Simulation summary

kesterite-type copper zinc tin sulfide, substitutional silicon on the zinc site (Si_Zn), 1 in 4
functional: LDA
calculated widest gap near the Fermi level: 0.282 eV
calculated gap between filled and empty levels: 0.000 eV

(110)-oriented AuPtTi surface in I4mm, 7.1 Å film
functional: LDA
remark: doubtful: it includes the strain energy of another functional's geometry
surface energy: 2.03 J/m2

WTe2, Se substituting for Te in a sheet, 12.5% Se
functional: HISS+SOC
remark: doubtful
ionization energy: 4.77 eV

AuNa5Br4 in C2/m
functional: PET-MAD-S 1.6 (machine-learned potential)
bulk modulus: 21 GPa

Ga4InP2Sb3 in Cm, substitutional sulfur on the antimony site (S_Sb) (next to 2 Ga and 2 In), 1 in 9
functional: r²SCAN
substitution energy: -0.34 eV

A-site-ordered perovskite Cu3Fe4YO12, neutral vacant iron site (Va_Fe), 40-atom cell
functional: r2SCAN+rVV10
density of states within about 0.4 eV of the Fermi level: 0.242 states/eV per atom
spin polarisation near the Fermi level: -17.66 %
net spin moment of the cell: 21.28 μB
largest spin moment on one atom: 3.708 μB

GeBiTe3 in P21/m, substitutional silicon on the bismuth site (Si_Bi), 25% Si
functional: optB86b-vdW
density of states within about 0.4 eV of the Fermi level: 0.525 states/eV per atom

(110)-oriented Zn2CaSr3 surface in P4/mmm, 10.9 Å film
functional: HSE
calculated band gap: 0.00 eV

(101)-oriented Hf3Ge2 surface in P4/mbm, 8.1 Å film
functional: HSE
density of states within about 0.2 eV of the Fermi level: 0.529 states/eV per atom

InBiS2 in P21/m
functional: LDA
density of states within about 0.2 eV of the Fermi level: 0.158 states/eV per atom

Au3Co2Hf3 in P-62m
functional: PET-OMat-S (machine-learned potential)
volume: 17.0 Å³/atom

AlCd2AgS4 in I-42m, substitutional mercury on the aluminum site (Hg_Al), 1 in 4
functional: r²SCAN
remark: doubtful: the moment doesn't fit the electron count, so bands are partly filled on this k-mesh
net spin moment of the cell: 0.745 μB
largest spin moment on one atom: 0.085 μB